DFT results

Within LC-ωPBE, BaSrBiVO6 (space group R3) is found to have a calculated band gap E_g of 8.12 eV. tetragonal VIr (+0.5% equibiaxial strain in (100)) was studied in revTPSS, where its calculated band gap E_g equals 0.00 eV. Within HSE, Hf2FePd9 (space group P-3m1) (remark: not the ground state) is found to have a calculated band gap E_g of 0.00 eV. Within BEEF-vdW, B5N2P2As (space group I-4m2) (at 5 GPa) is found to have a calculated band gap E_g of 0.39 eV. W4Ru3 (space group R3m) (using the W4Mo3 cell parameters) was studied in HSE, where its calculated band gap E_g equals 0.00 eV. Within DFT-LDA, MgCdZnS3 (space group P3m1) (-3.6% biaxial strain in the (0001) plane, other dimensions held) is found to have a calculated band gap E_g of 1.62 eV. Within optB88-vdW, LaAgAs (space group P63/mmc) is found to have a calculated band gap E_g of 0.00 eV. Within GGA-PBEsol, Ba2Cd3Ge (space group R-3m) is found to have a calculated band gap E_g of 0.00 eV. Within HSEsol, Nb3Rh (space group Fm-3m) is found to have a calculated band gap E_g of 0.00 eV. As measured, Nb3Rh (A15, Pm-3n) has a band gap of 0 eV (a metal, no gap). Y6InAgZn4 (space group I4/mmm) was studied in HSEsol, where its calculated band gap E_g equals 0.00 eV. Within MN15-L, LaAgCdSb2 (space group P3m1) (under 2 GPa pressure) (remark: doubtful: the gap is so narrow that the bands may be crossed or inverted) is found to have a calculated band gap E_g of 0.08 eV. Within HSE, SrRu2P2 (space group Fmmm) is found to have a calculated band gap E_g of 0.00 eV.